Simulation summary

Task: estimate the PBE+U result for CsInV2O7 (space group P2/c).
Answer: net moment 0.0 μB/atom